DFT results

orthorhombic AlGaB2N4 (space group Amm2, No. 38) was studied in PBE, where its hole mass (harmonic mean over directions) equals 0.615 m_e and its energy of mixing from AlB3N4 and AlGa3N4 in the Amm2 structure equals 150.6 meV/atom.
Within r2SCAN, triclinic Ga3Al5Sb7As (space group P1, No. 1) is found to have a hole mass (harmonic mean over directions) of 0.137 m_e and an energy of mixing from Ga3Al5Sb8 and Ga3Al5As8 in the Cm structure of 16.76 meV/atom.
Within MS2, a sheet of r-BN (space group R3m) (1 layer) is found to have a hole mass (harmonic mean over directions) of 0.650 m_e.
monoclinic Al3P2As (space group Cm, No. 8) was studied in PBE, where its hole mass (harmonic mean over directions) equals 0.303 m_e.
Within PBEsol, rhombohedral Ga2AlInO6 (space group R3, No. 146) (remark: doubtful) is found to have a hole mass (harmonic mean over directions) of 1.469 m_e.
Within LDA, trigonal Rb4WSeO6 (space group P3, No. 143) (remark: doubtful) is found to have a hole mass (harmonic mean over directions) of 1.687 m_e.
Within PBE+D3(BJ), trigonal Hf3ZrP4I4 (space group P3m1, No. 156) is found to have a hole mass (harmonic mean over directions) of 1.067 m_e, a shear modulus (Hill average) of 24.31 GPa, a Young's modulus (Hill average) of 58.51 GPa, an elastic constant C11 of 98.28 GPa, an elastic constant C12 of 21.42 GPa and an elastic constant C13 of 7.66 GPa.
A sheet of Janus SnSSe (thickness 1 layer) was studied in rev-vdW-DF2, where its hole mass (harmonic mean over directions) equals 0.350 m_e.
Within rev-vdW-DF2, a sheet of alpha-GeSe (space group Pnma) (2 layers) (remark: doubtful) is found to have a hole mass (harmonic mean over directions) of 0.217 m_e.
monoclinic Ge2SSe (space group P21/m, No. 11) was studied in LDA, where its hole mass (harmonic mean over directions) equals 0.458 m_e.
Within PBE+D3, MgZn7S8 (space group P3m1) is found to have a hole mass (harmonic mean over directions) of 0.458 m_e.
Within PBE, orthorhombic Na4Ag2SbAs (space group Amm2, No. 38) is found to have a hole mass (harmonic mean over directions) of 0.411 m_e, a shear modulus (Hill average) of 14.57 GPa, a Young's modulus (Hill average) of 36.92 GPa, a highest zone-centre vibration of the computed cell of 216.2 cm⁻¹, an energy of mixing from Na2AgSb and Na2AgAs in the Cmcm structure of 4.292 meV/atom and a Poisson's ratio (Hill average) of 0.267.